Computed values

m-HfO2, Ta in an interstitial position (Ta_{i}) by HSE → distance from the Ta atom to its nearest neighbour, O (charge +5) 1.90 Å, distance from the Ta atom to its nearest neighbour, O (charge +4) 1.95 Å, distance from the Ta atom to its nearest neighbour, O (charge +3) 2.04 Å, distance from the Ta atom to its nearest neighbour, O (charge +2) 2.08 Å, distance from the Ta atom to its nearest neighbour, O (charge +1) 2.08 Å, distance from the Ta atom to its nearest neighbour, O (charge 0) 2.07 Å
ceria (CeO2) in Fm-3m, #225, Ta in an interstitial position (Ta_{i}) by DD-RSH-CAM (remark: this charge state isn't settled) → distance from the Ta atom to its nearest neighbour, O (charge +5) 1.89 Å, distance from the Ta atom to its nearest neighbour, O (charge +3) 2.20 Å, distance from the Ta atom to its nearest neighbour, O (charge +1) 2.24 Å
corundum-type Ga2O3, Ta-on-Ga substitution (Ta_{Ga}) by r²SCAN → distance from the Ta atom to its nearest neighbour, O (charge +2) 1.92 Å, displacement of the Ta atom from the lattice site (charge +2) 0.03 Å, distance from the Ta atom to its nearest neighbour, O (charge +1) 1.92 Å, displacement of the Ta atom from the lattice site (charge +1) 0.05 Å
cubic In2O3, Ta in an interstitial position (Ta_{i}) by r²SCAN (remark: this charge state isn't settled) → distance from the Ta atom to its nearest neighbour, O (charge +5) 1.95 Å, distance from the Ta atom to its nearest neighbour, O (charge +4) 1.96 Å
rhombohedral Pb2ZrTiO6 in R3m, #160, Ta-on-Pb substitution (Ta_{Pb}), Wyckoff 3a site, 9-fold coordinated by O, mean neighbour distance 2.77 Å by DD-RSH-CAM (remark: this charge state isn't settled) → distance from the Ta atom to its nearest neighbour, O (charge +3) 1.87 Å, displacement of the Ta atom from the lattice site (charge +3) 0.74 Å, distance from the Ta atom to its nearest neighbour, O (charge +2) 1.87 Å, displacement of the Ta atom from the lattice site (charge +2) 0.79 Å, distance from the Ta atom to its nearest neighbour, O (charge +1) 1.93 Å, displacement of the Ta atom from the lattice site (charge +1) 1.69 Å
triclinic HfZrO4 in P-1, #2, Ta-on-Zr substitution (Ta_{Zr}), atomically ordered alloy by DD-RSH-CAM → distance from the Ta atom to its nearest neighbour, O (charge +1) 1.94 Å, displacement of the Ta atom from the lattice site (charge +1) 0.02 Å, distance from the Ta atom to its nearest neighbour, O (charge 0) 2.02 Å, displacement of the Ta atom from the lattice site (charge 0) 0.03 Å, distance from the Ta atom to its nearest neighbour, O (charge -1) 2.10 Å, displacement of the Ta atom from the lattice site (charge -1) 0.07 Å
monoclinic WO3 in P2_1/c, #14, Ta-on-W substitution (Ta_{W}) by DD-RSH-CAM (remark: this charge state isn't settled) → distance from the Ta atom to its nearest neighbour, O (charge +3) 1.78 Å, displacement of the Ta atom from the lattice site (charge +3) 0.86 Å, distance from the Ta atom to its nearest neighbour, O (charge +2) 1.81 Å, displacement of the Ta atom from the lattice site (charge +2) 0.55 Å, distance from the Ta atom to its nearest neighbour, O (charge -1) 1.80 Å, displacement of the Ta atom from the lattice site (charge -1) 0.04 Å
YAG (Y3Al5O12) in Ia-3d, #230, Ta-on-Al substitution (Ta_{Al}), Wyckoff 16a site, 6-fold coordinated by O, mean neighbour distance 1.92 Å by HSE → distance from the Ta atom to its nearest neighbour, O (charge +2) 1.97 Å, displacement of the Ta atom from the lattice site (charge +2) 0.00 Å, distance from the Ta atom to its nearest neighbour, O (charge +1) 1.98 Å, displacement of the Ta atom from the lattice site (charge +1) 0.00 Å, distance from the Ta atom to its nearest neighbour, O (charge 0) 2.08 Å, displacement of the Ta atom from the lattice site (charge 0) 0.00 Å
alpha-SnO, Ta in an interstitial position (Ta_{i}) by DD-RSH-CAM → distance from the Ta atom to its nearest neighbour, O (charge +3) 1.92 Å, distance from the Ta atom to its nearest neighbour, O (charge +2) 1.94 Å, distance from the Ta atom to its nearest neighbour, O (charge +1) 1.95 Å, distance from the Ta atom to its nearest neighbour, O (charge 0) 1.96 Å
bixbyite Y2O3, Ta in an interstitial position (Ta_{i}) by DD-RSH-CAM → distance from the Ta atom to its nearest neighbour, O (charge +5) 1.97 Å, distance from the Ta atom to its nearest neighbour, O (charge +3) 2.11 Å, distance from the Ta atom to its nearest neighbour, O (charge +2) 2.20 Å, distance from the Ta atom to its nearest neighbour, O (charge +1) 2.24 Å, distance from the Ta atom to its nearest neighbour, O (charge 0) 2.28 Å, distance from the Ta atom to its nearest neighbour, O (charge -1) 2.32 Å
rhombohedral YOF in R-3m, #166, Ta-on-Y substitution (Ta_{Y}) by r²SCAN → distance from the Ta atom to its nearest neighbour, O (charge +2) 1.90 Å, displacement of the Ta atom from the lattice site (charge +2) 0.20 Å, distance from the Ta atom to its nearest neighbour, O (charge +1) 1.96 Å, displacement of the Ta atom from the lattice site (charge +1) 0.20 Å, distance from the Ta atom to its nearest neighbour, O (charge 0) 2.15 Å, displacement of the Ta atom from the lattice site (charge 0) 0.06 Å
rhombohedral ZnInGaO4 in R3m, #160, Ta-on-Zn substitution (Ta_{Zn}) by r²SCAN → distance from the Ta atom to its nearest neighbour, O (charge +3) 1.87 Å, displacement of the Ta atom from the lattice site (charge +3) 0.04 Å
α-TeO2, Ta in an interstitial position (Ta_{i}) by HSE (remark: this charge state isn't settled) → distance from the Ta atom to its nearest neighbour, O (charge +5) 1.86 Å, distance from the Ta atom to its nearest neighbour, O (charge +3) 1.82 Å, distance from the Ta atom to its nearest neighbour, O (charge +1) 1.86 Å
orthorhombic ZrO2 in Pca2_1, #29, Ta in an interstitial position (Ta_{i}) by DD-RSH-CAM (remark: this charge state isn't settled) → distance from the Ta atom to its nearest neighbour, O (charge +5) 1.89 Å, distance from the Ta atom to its nearest neighbour, O (charge +4) 1.92 Å, distance from the Ta atom to its nearest neighbour, O (charge +1) 2.09 Å
sinoite (Si2ON2), Ta in an interstitial position (Ta_{i}) by DD-RSH-CAM → distance from the Ta atom to its nearest neighbour, O (charge +4) 2.05 Å, distance from the Ta atom to its nearest neighbour, O (charge +3) 2.09 Å, distance from the Ta atom to its nearest neighbour, O (charge +2) 2.22 Å, distance from the Ta atom to its nearest neighbour, O (charge +1) 2.28 Å, distance from the Ta atom to its nearest neighbour, N (charge 0) 2.27 Å, distance from the Ta atom to its nearest neighbour, N (charge -1) 2.19 Å
alpha-quartz GeO2 in P3_121, #152, Ta in an interstitial position (Ta_{i}) by HSE (remark: this charge state isn't settled) → distance from the Ta atom to its nearest neighbour, O (charge +5) 1.79 Å
bromellite (BeO), Ta-on-Be substitution (Ta_{Be}) by HSE → distance from the Ta atom to its nearest neighbour, O (charge +3) 1.85 Å, displacement of the Ta atom from the lattice site (charge +3) 0.21 Å, distance from the Ta atom to its nearest neighbour, O (charge +2) 1.85 Å, displacement of the Ta atom from the lattice site (charge +2) 0.28 Å, distance from the Ta atom to its nearest neighbour, O (charge +1) 1.95 Å, displacement of the Ta atom from the lattice site (charge +1) 0.27 Å